formula & space group & system & theory & remark & result \\
\hline
tetragonal NbCoAl5 & #123 & Ir substitutional on Co, substituted fraction x = 1/4 & LDA & - & density of states within about 0.4 eV of the Fermi level 0.500 states/eV per atom \\
tetragonal La2RhCo3As4 & #115 & - & HSE06 & - & density of states within about 0.4 eV of the Fermi level 0.381 states/eV per atom; spin polarisation near the Fermi level -6.50 %; largest spin moment on one atom 1.851 μB \\
rhombohedral NiAg2Cu4 (11-20) surface & #160 & 4.0-Å-thick slab & r2SCAN+rVV10 & doubtful: it includes the strain energy of another functional's geometry & surface energy 1.69 J/m² \\
trigonal Co4NiCu (11-20) surface & #156 & 3.7-Å-thick slab & SOGGA & doubtful: it includes the strain energy of another functional's geometry & surface energy 2.89 J/m² \\
orthorhombic CsCuS & #63 & neutral vacancy on the Cu sublattice, supercell size: 36 atoms, reference: pure elements & MACE-MPA-0 (machine-learned potential) & - & defect formation energy 0.46 eV \\
tetragonal Cd3ZnS4 & #115 & In substitutional on Cd (site 2 of 2), substituted fraction x = 1/12 & rVV10 & doubtful: it includes the strain energy of another functional's geometry & substitution energy 0.67 eV \\
AlSn4 & - & (001)-cut slab, about 13 Å thick, with indium in place of the outermost tin & r²SCAN & - & work function 3.95 eV \\
rhombohedral PtNi3 & #166 & - & r²SCAN & - & density of states within about 0.4 eV of the Fermi level 1.137 states/eV per atom; spin polarisation near the Fermi level -72.10 %; shear modulus (Hill average) 91.90 GPa; Young's modulus (Hill average) 242.3 GPa; largest spin moment on one atom 0.892 μB; Poisson's ratio (Hill average) 0.318 \\